Simulation summary

DFT-PBE predicts that Nb₂CN (space group P-3m1) has a density of states within about 0.4 eV of the Fermi level of 0.384 states/eV per atom.

DFT (r2SCAN) predicts that Cu substituting for Au in MnFeAuAl (space group F-43m) (1 in 8) has a density of states within about 0.4 eV of the Fermi level of 0.507 states/eV per atom, a spin polarisation near the Fermi level of 5.84 %, a net spin moment of the cell of 40.4 μB and a largest spin moment on one atom of 3.448 μB.

DFT-PBEsol gives neutral O at an interstitial site in divanadium hydride (space group I4₁/amd) (periodic cell with 24 atoms) a density of states within about 0.4 eV of the Fermi level of 0.600 states/eV per atom.

DFT-PBE predicts that AgPb (space group Pm-3m) has a density of states within about 0.4 eV of the Fermi level of 0.387 states/eV per atom.

DFT-PBE predicts that a neutral native Cd interstitial in Mg₅Cd (space group C2/m) (periodic cell with 36 atoms) has a density of states within about 0.4 eV of the Fermi level of 0.368 states/eV per atom.

WC gives fcc calcium metal a density of states within about 0.4 eV of the Fermi level of 1.186 states/eV per atom.

DFT (r2SCAN) gives substitutional Zn in hcp cobalt metal (2.78% Zn-doped) a density of states within about 0.4 eV of the Fermi level of 0.810 states/eV per atom, a spin polarisation near the Fermi level of -65.12 %, a net spin moment of the cell of 59.23 μB and a largest spin moment on one atom of 1.845 μB.

vdW-DF-cx gives PtNiGe2 (space group Pmn21) a density of states within about 0.4 eV of the Fermi level of 0.320 states/eV per atom.